A Pt interstitial defect in wurtzite AlN was studied in DFT-r2SCAN, where its closest platinum–nitrogen distance, charge state +4 equals 2.09 angstrom, its closest platinum–nitrogen distance, charge state +3 equals 2.12 angstrom, its closest platinum–nitrogen distance, charge state +1 equals 1.95 angstrom, its closest platinum–nitrogen distance, charge state 0 equals 2.00 angstrom and its closest platinum–aluminum distance, charge state -2 equals 2.25 angstrom.

A Pt dopant on a Si site in α-Si<sub>3</sub>N<sub>4</sub> (Wyckoff position 6c, coordinated by 4 N at an average distance of 1.74 Å) was studied in DD-RSH-CAM, where its closest platinum–nitrogen distance, charge state -4 equals 2.04 angstrom and its off-center distance of the Pt dopant, charge state -4 equals 0.79 angstrom.